DFT results

Q: What does MACE-MPA-0 (machine-learned potential) give for Ni5Cu2Au2 (No. 71)?
A: The speed of sound (shear waves, polycrystal) is 2.233 km/s and the Debye temperature from elastic constants is 319.4 K.

Q: What does r2SCAN give for W4Re3MoSn4 (No. 38)?
A: The mean Re–neighbor distance (13 nearest neighbors) is 2.913 Å.

Q: What does mBEEF give for BaSrTaNbO6 (No. 216)?
A: The E_form is -3.1 eV atom⁻¹.

Task: estimate the MACE-MPA-0 (machine-learned potential) result for Sc3InAl4N8 (No. 6).
Answer: Hill shear modulus 63.07 GPa, Hill-averaged Young's modulus 166.2 GPa and polycrystalline Poisson's ratio ν (Hill average) 0.318

Task: estimate the vdW-DF2 result for ScTiHf2Pd12 (No. 139) (remark: doubtful: it includes the strain energy of another functional's geometry).
Answer: E_mix (ref. ScHfPd6 and TiHfPd6, both P4/mmm) -8.428 meV per atom

Task: estimate the vdW-DF2 result for the (101) rutile MoO2 surface (No. 136) (5.2 Å thick film).
Answer: density of states within about 0.2 eV of the Fermi energy 0.420 states/eV per atom and highest spin moment of any atom 0.000 μB

Q: What does B1WC give for Li_Mg in CsKMgPb (No. 11) (on 1 of 8 sublattice sites)?
A: The cell spin magnetic moment is 1 μB.

Task: estimate the PBEsol result for Nb3W6TaMo2 (No. 71).
Answer: average volume per atom 16 Å3/atom

Task: estimate the LDA result for the (11-20) KPtF6 surface (No. 148) (7.4 Å thick film).
Answer: electron work function 8.3 eV

Task: estimate the PBEsol+DMFT result for NaPdTl2F6 (No. 139) (remark: doubtful: the run may have ended in a false, metastable or unconverged electronic or spin state).
Answer: largest screened d-shell local moment in the paramagnetic phase 1.673 μB and largest instantaneous d-electron local moment 1.749 μB

Q: What does TASK give for Sb_Zr (12-fold site) in Zr5Te4 (No. 87) (on 1 of 15 sublattice sites)?
A: The density of states within about 0.4 eV of the Fermi energy is 0.510 states/eV per atom.

Q: What does vdW-DF-C09 give for the (10-11) Ir4Rh surface (No. 166) (4.7 Å thick film)?
A: The computed band gap is 0.0 eV.